Simulation summary

Calculations on an N atom (bonded to 2 C and W) of intact adsorbed W(NtBu)2(NMe2)2 on clean (001)-oriented C54 TiSi2 surface (0.64 nm⁻² coverage) with r2SCAN+rVV10 (remark: the thin slab distorts; the surface is metastable, as it has a lower form; partly dissociated, with a bond stretched by over 18%; a bond of the surface opens) yield a distance from N to its nearest bonded C neighbour of 1.43 Å, a longest N–C bond length of 1.45 Å, an internuclear distance of the nitrogen-tungsten bond of 2.07 Å and a height z (z = 0 at the top heavy atom of the adsorbate-free surface) of 3.1 Å. With r2SCAN+rVV10, we obtain for an N atom (in C5H12CuNO; bonded to 3 C and Cu) of the adsorbed product of the step Si-H* + Cu(dmap)2 → Si-Cu(dmap)* + Hdmap (dmap = 1-dimethylamino-2-propoxo) on hydrogen-passivated Si(100)-2×1 surface with a single H on every dimer atom (0.85 nm⁻² coverage) (remark: the product may have lower forms) a distance from N to its nearest bonded C neighbour of 1.47 Å, a longest N–C bond length of 1.48 Å, an internuclear distance of the nitrogen-copper bond of 2.06 Å and a height z (z = 0 at the top heavy atom of the adsorbate-free surface) of 3.0 Å. Calculations on an N atom (bonded to 3 C; one of 2 alike) of intact adsorbed 1,3-dimethylimidazol-2-ylidene on F-terminated amorphous SiO2 (4.1 F nm⁻²) (0.69 nm⁻² coverage) with r2SCAN+rVV10 (remark: one small patch, and a learned potential made the glass; the surface is metastable, as it has a lower form) yield a distance from N to its nearest bonded C neighbour of 1.36 Å, a longest N–C bond length of 1.46 Å and a height z (z = 0 at the top heavy atom of the adsorbate-free surface) of -0.8 Å. With r2SCAN+rVV10, we obtain for an N atom (in C8H27HfN4; bonded to 2 C and Hf) of reacted Hf(NMe2)4 (turned into C8H27HfN4 (with H3 from the slab, on O)) on TiN(111), with a full layer of O in the places of the next N, and H on one O in three (coverage 0.62 per nm²) (remark: an idealized termination; other products may be lower) a distance from N to its nearest bonded C neighbour of 1.44 Å, a longest N–C bond length of 1.45 Å, an internuclear distance of the nitrogen-hafnium bond of 2.08 Å and a height z (z = 0 at the top heavy atom of the adsorbate-free surface) of 4.3 Å. Calculations on an N atom (in C6H16HfN2; bonded to 2 C and Hf; one of 2 alike) of the adsorbed product of the step O-H* + O-Hf(NEtMe)3* → (O)2Hf(NEtMe)2* + HNEtMe (earlier: Hf(NEtMe)4 binds at O-H and loses NEtMe as HNEtMe) on amorphous HfO2 with 6.7 OH per nm² (coverage 0.84 per nm²) with r2SCAN+rVV10 (remark: one small patch, and a learned potential made the glass; the product may have lower forms) yield a distance from N to its nearest bonded C neighbour of 1.44 Å, a longest N–C bond length of 1.46 Å, an internuclear distance of the nitrogen-hafnium bond of 2.05 Å and a height z (z = 0 at the top heavy atom of the adsorbate-free surface) of 1.5 Å. With r2SCAN+rVV10, we obtain for an N atom (in C2H6N; bonded to 2 C, and to 2 Zn of the surface) of the adsorbed product of the step Zr(NMe2)4 → Zr(NMe2)3* + NMe2* on bare wurtzite ZnO(10-10) (coverage 0.75 per nm²) (remark: the product may have lower forms) a distance from N to its nearest bonded C neighbour of 1.46 Å, a longest N–C bond length of 1.47 Å, a shortest N–Zn bond length to the surface of 2.05 Å, a maximum bond length r_max(N–Zn_surf) of 2.07 Å and a height z (z = 0 at the top heavy atom of the adsorbate-free surface) of 1.6 Å. Calculations on an N atom (bonded to 2 C, and to Al of the surface) of intact adsorbed pyridine on hydroxylated (0001) surface of α-Al2O3 with OH coverages of 5.1 nm⁻² (terminal) and 5.1 nm⁻² (bridging) (0.73 nm⁻² coverage) with r2SCAN+rVV10 (remark: a bond of the surface opens) yield a distance from N to its nearest bonded C neighbour of 1.34 Å, a longest N–C bond length of 1.35 Å, a N–Al bond length to the surface of 2.01 Å and a height z (z = 0 at the top heavy atom of the adsorbate-free surface) of 0.1 Å. Calculations on an N atom (bonded to 2 C and Al, and to Si of the surface; one of 2 alike) of intact adsorbed Al(NMe2)3 on bare CoSi2(111), ending in a Si-Co-Si trilayer (coverage 0.91 per nm²) with r2SCAN+rVV10 yield a distance from N to its nearest bonded C neighbour of 1.48 Å, a longest N–C bond length of 1.49 Å, an internuclear distance of the nitrogen-aluminum bond of 2.01 Å, a N–Si bond length to the surface of 1.91 Å and a height z (z = 0 at the top heavy atom of the adsorbate-free surface) of 2.0 Å. With r2SCAN+rVV10, we obtain for an N atom (bonded to 2 C and Hf; one of 2 alike) of intact adsorbed HfCp(NMe2)3 on hydroxyl-covered anatase TiO2(001) with a terminal OH density of 4.7 × 10¹⁴ cm⁻² (0.78 nm⁻² coverage) (remark: the real surface's full reconstruction is left out; at best metastable, as a reacted form is lower) a distance from N to its nearest bonded C neighbour of 1.45 Å, a longest N–C bond length of 1.46 Å, an internuclear distance of the nitrogen-hafnium bond of 2.03 Å and a height z (z = 0 at the top heavy atom of the adsorbate-free surface) of 2.5 Å.